NaTbIn2Cl6 [P21/c, #14]
functional: r²SCAN+rVV10
remark: 4f levels left out
E above hull: 21 meV per atom
mass per unit volume: 3.71 g/cm^3

Y3PdGa3Ge2 [P-62m, #189]
functional: r²SCAN
volume-normalized absorption cross section of a small nanosphere in water (400–700 nm): 11 μm²/μm³
volume-normalized absorption cross section of a small nanosphere in water (700–1350 nm): 4.5 μm²/μm³

Pb2UTeO8 [P21/c, #14]
functional: r²SCAN
V_zz(Pb): -25.3 ×10²¹ V/m²
quadrupole asymmetry parameter for lead: 0.82
V_zz(U): 74.9 ×10²¹ V/m²
quadrupole asymmetry parameter for uranium: 0.09
V_zz(Te): -10.3 ×10²¹ V/m²
quadrupole asymmetry parameter for tellurium: 0.35

Ti2V2O7 [C2/m, #12]
functional: GW (G0W0@r²SCAN)
calculated minimum direct band gap: 1.92 eV
calculated E_gap with SO coupling: 1.89 eV
quasiparticle weight at the valence band maximum: 0.66
quasiparticle weight at the conduction band minimum: 0.66

ordered RuGe0.2Si0.8 [P4/mmm, #123]
functional: r²SCAN
remark: metallic, and in good metals electrons carry most of the heat
electronic heat conductivity λ_e at 300 K by the Wiedemann–Franz–Lorenz law: 140 W m⁻¹ K⁻¹
B/G ratio: 2.46
compressional wave velocity: 6.78 km/s
S-wave velocity V_S: 3.48 km/s
mean sound speed: 3.90 km/s
Debye temperature: 499 K
κ_min: 1.4 W m⁻¹ K⁻¹

KHgCdF6 [P312, #149]
functional: r²SCAN
magnetic moment: 0.11 μ_B/atom

Sc3Pd4Zn4 [Immm]
functional: r²SCAN
450 nm reflectance: 51 %
550 nm reflectance: 62 %
633 nm reflectance: 66 %
650 nm reflectance: 67 %

Zr3VPt12 [P4/mmm, #123]
functional: r²SCAN
Zr 4d PDOS at E_F (states/eV/Zr atom): 0.095
V 3d PDOS at E_F (states/eV/V atom): 0.82
Pt 5d PDOS at E_F (states/eV/Pt atom): 0.28

Nb2IrPd [P4/mmm, #123]
functional: r²SCAN
450 nm reflectance: 57 %
550 nm reflectance: 65 %
633 nm reflectance: 63 %
650 nm reflectance: 62 %

Ba3CuTa2O9 [C2/m]
functional: r²SCAN
effective mass of electrons along the crystallographic b axis: 3.2 m_e
electron effective mass m_e* at 20° to [10−1]: 3.8 m_e

YNi4Pt8 [I4/mmm, #139]
functional: r²SCAN
ΔE_f: -0.36 eV per atom

Mg2Ga6Sn [Imm2, #44], recoil-free γ-ray resonance absorption by tin-119
functional: r²SCAN
isomer shift at Sn nuclei (CaSnO3 or SnO2 standard): 2.82 mm/s
tin quadrupole splitting Δ: -0.31 mm/s
V_zz(Sn): 3.71 ×10²¹ V/m²
quadrupole asymmetry parameter for tin: 0.14